Calculated properties

1. PtNbTiHf (P4mm): r2SCAN meta-GGA nearest neighbours (Ti–Nb) 2.80 Å, nearest neighbours (Ti–Pt) 2.80 Å, nearest neighbours (Hf–Pt) 2.84 Å
2. C10H9Cl4N3Pt (P21/m): r2SCAN+rVV10 nearest neighbours (N–H) 1.02 Å, nearest neighbours (C–H) 1.08 Å, nearest neighbours (C–N) 1.35 Å, nearest neighbours (Pt–N) 2.05 Å, nearest neighbours (Pt–Cl) 2.33 Å